At the DFT-r2SCAN level, SmEr₃S₆(100) (P2₁/m) (terminated by S over Er, from the bulk band edges) (remark: 4f levels left out) shows an EA of 4.0 eV.